Calculated properties

We ran HSE on orthorhombic KNaTaNbO6 (Pmmm, No. 47) (remark: doubtful: the cell and its end members may not have kept one structure) and found that its mixing enthalpy with respect to P4/mmm KNaNb2O6 and P4/mmm KNaTa2O6 is 0.282 meV atom⁻¹.